First-principles data

When LiZn2GaAl [I-4m2] is calculated with PBEsol, the energy of formation is -0.04 eV per atom.

When Ag$_2$CdGeS$_2$Te$_2$ [C2] is calculated with PBEsol, the energy of formation is -0.21 eV per atom.

When LaRhF$_6$ [R$\bar{3}$] is calculated with rev-vdW-DF2 (remark: doubtful: it relaxed to a cell whose proportions differ from the given one's by over 8%), the energy of formation is -2.80 eV per atom.

When Na$_4$PdPtSe$_4$ [Cm] is calculated with PBEsol, the energy of formation is -0.80 eV per atom.

We ran HSE06+D3(BJ) on monoclinic AsFCl2 [Cm] (remark: doubtful: it relaxed to a cell whose proportions differ from the given one's by over 8%) and found that its energy of formation is -1.25 eV per atom.

We ran HSE06 on SrAuP [P$\bar{6}$m2] and found that its energy of formation is -0.95 eV per atom.

When NbAl$_5$ [R$\bar{3}$c] is calculated with r2SCAN, the energy of formation is -0.27 eV per atom.

When Li$_2$SiS$_3$ [Cmc2$_1$] is calculated with r²SCAN+D3(BJ)-ATM, the energy of formation is -1.28 eV per atom.

We ran vdW-DF3-opt1 on Ta$_3$Ge$_4$Si$_2$ [C222] (remark: doubtful: it includes the strain energy of another functional's geometry) and found that its energy of formation is -0.31 eV per atom.

When PtPd$_2$Zn [Pmmm] is calculated with PET-MAD-S 1.6 (machine-learned potential), the energy of formation is -0.37 eV per atom.

We ran MACE-MPA-0 (machine-learned potential) on CrMnAl [I4mm] and found that its energy of formation is -0.24 eV per atom.

When InSbSSe2 [P3m1] is calculated with LDA, the energy of formation is -0.42 eV per atom.

When MgHgPb$_2$P$_4$ [I$\bar{4}$] is calculated with PET-OMAD-S (machine-learned potential), the energy of formation is 0.10 eV per atom.

When ScAgTe$_2$ [P$\bar{4}$2$_1$m] is calculated with LDA, the energy of formation is -0.79 eV per atom.

We ran r²SCAN+D3(BJ)-ATM+SOC on NbMo$_2$Pt [P4$_2$/mmc] (remark: doubtful: it includes the strain energy of another functional's geometry) and found that its energy of formation is -0.23 eV per atom.

When Sc2HfIr2 [P-3m1] is calculated with r2SCAN, the energy of formation is -0.96 eV per atom.